PBEsol predicts that HfTa5W6(001) surface (Immm) (6.8 Å film) has a DOS within ~0.2 eV of EF of 0.987 states/eV per atom.
HSE06 predicts that Hf4ZrC2N3(100) surface (C2/m) (18.6 Å film) has a DOS within ~0.2 eV of EF of 0.176 states/eV per atom.
HISS gives the (110) surface of Heusler HfPd2Sn (Fm-3m) (6.9 Å film) a DOS within ~0.2 eV of EF of 0.505 states/eV per atom.
SOGGA predicts that a (100) thin film of ScFeSi (about 10 Å thick (on the ordered crystal's own axes)) has a DOS within ~0.2 eV of EF of 0.796 states/eV per atom, a near-EF spin polarization of -40.87 % and a maximum atom-resolved spin moment of 1.592 μB.
BLYP predicts that the (10-11) surface of Y4Pd2Ag (R-3m) (8.4 Å film) has a DOS within ~0.2 eV of EF of 0.969 states/eV per atom.
HSEsol predicts that the (100) surface of La6AgGa (I4/mmm) (8.0 Å film) has a DOS within ~0.2 eV of EF of 0.861 states/eV per atom.
r2SCAN predicts that Pd4Te(010) surface (Fdd2) (9.9 Å film) has a DOS within ~0.2 eV of EF of 0.787 states/eV per atom.
HSE06 predicts that MnIr5(010) surface (Cmmm) (22.7 Å film) has a DOS within ~0.2 eV of EF of 0.666 states/eV per atom, a near-EF spin polarization of 27.65 % and a maximum atom-resolved spin moment of 3.858 μB.
r2SCAN+SOC gives TiMo2SiC4 (P3m1) a DOS within ~0.2 eV of EF of 0.235 states/eV per atom.
MGGAC gives CaY3(10-10) surface (P6_3/mmc) (12.6 Å film) a DOS within ~0.2 eV of EF of 1.818 states/eV per atom.
PBEsol predicts that La2Pd2Cu(100) surface (Immm) (6.8 Å film) has a DOS within ~0.2 eV of EF of 0.994 states/eV per atom.
LDA predicts that the (11-20) surface of SrCaPtAl (R3m) (10.8 Å film) has a DOS within ~0.2 eV of EF of 0.766 states/eV per atom.
r2SCAN gives ZnInSn(110) surface (F-43m) (9.3 Å film) (remark: doubtful) a DOS within ~0.2 eV of EF of 0.450 states/eV per atom.
r2SCAN+SOC gives InSnSb(11-20) surface (R3m) (6.3 Å film) a DOS within ~0.2 eV of EF of 0.162 states/eV per atom.
r2SCAN predicts that NaPoSe2(101) surface (I4_1/amd) (16.0 Å film) (remark: doubtful) has a DOS within ~0.2 eV of EF of 0.297 states/eV per atom.
r2SCAN gives Ti4InGeC2(11-20) surface (P-6m2) (4.6 Å film) a DOS within ~0.2 eV of EF of 0.575 states/eV per atom.
PBEsol predicts that CoPtCu4(10-10) surface (P-3m1) (6.7 Å film) has a DOS within ~0.2 eV of EF of 0.739 states/eV per atom, a near-EF spin polarization of -39.54 % and a maximum atom-resolved spin moment of 1.715 μB.
HSE06 gives BiMnSe3 (P2_1/m) a DOS within ~0.2 eV of EF of 0.264 states/eV per atom, a near-EF spin polarization of 53.76 % and a maximum atom-resolved spin moment of 3.913 μB.
r2SCAN+SOC predicts that LaPt2Zn2 (I4/mmm) has a DOS within ~0.2 eV of EF of 0.432 states/eV per atom.
LDA predicts that a sheet of NbSn2S6 (R-3) (2 layers) has a DOS within ~0.2 eV of EF of 0.228 states/eV per atom.
r2SCAN gives ordered MgIn0.8Al0.2(110) surface (P4/mmm) (4.5 Å film) (remark: doubtful) a DOS within ~0.2 eV of EF of 0.470 states/eV per atom.
PBEsol gives NbCrTe5(100) surface (P2_1/m) (8.8 Å film) a DOS within ~0.2 eV of EF of 0.683 states/eV per atom, a near-EF spin polarization of 44.99 % and a maximum atom-resolved spin moment of 2.343 μB.
HISS gives EuZn2Sn2(100) surface (P4/nmm) (4.5 Å film) (remark: doubtful) a DOS within ~0.2 eV of EF of 0.428 states/eV per atom and a near-EF spin polarization of -12.43 %.
r2SCAN+SOC gives Ag2Zn3Ga2(001) surface (C2/m) (13.0 Å film) a DOS within ~0.2 eV of EF of 0.246 states/eV per atom.